At the r2SCAN level, Li2ZnSiO4 in Pc shows a magnetization M of 0.00 μB/atom.

At the optB86b-vdW level, TlBiCl6 in C2 shows a magnetization M of 0.00 μB/atom.

According to r2SCAN, NiSi$_{3}$As in P$\bar{3}$m1 has a magnetization M of 0.00 μB/atom.

According to PBE, Cu2ZrGeS4 in P3m1 has a magnetization M of 0.00 μB/atom.

According to r²SCAN+rVV10, BaBe$_{2}$Se$_{3}$ (barium beryllium selenide) in Cmcm has a magnetization M of 0.00 μB/atom.

At the r2SCAN level, L-Mg$_{2}$NF shows a magnetization M of 0.00 μB/atom.

According to r2SCAN, TiNbIr6 in P4/mmm has a magnetization M of 0.00 μB/atom.

At the r²SCAN+rVV10 level, YAgPo$_{2}$ in P$\bar{4}$2$_{1}$m shows a magnetization M of 0.00 μB/atom.